Simulation summary

monoclinic Ni-Cu compound NiCu<sub>2</sub> (110) surface (C2/m), film thickness 4.9 Å
functional: PBE
remark: doubtful
average DOS within approximately ±0.2 eV of the Fermi level: 0.970 states/eV per atom

Cu3Sn (P63/mmc), (0001) surface, 6.3 Å film
functional: LDA
specific surface energy: 1.27 J/m2

monoclinic Al<sub>4</sub>GaAsSb<sub>4</sub> (Cm)
functional: r2SCAN
formation energy from the elements: -0.29 eV/atom

hexagonal magnesium rhodium arsenide MgRh<sub>6</sub>As<sub>4</sub> (P-6m2), nickel dopant on a rhodium site (4-fold site), 1-in-18 replacement
functional: PET-OMat-S (machine-learned potential)
substitutional energy: 0.44 eV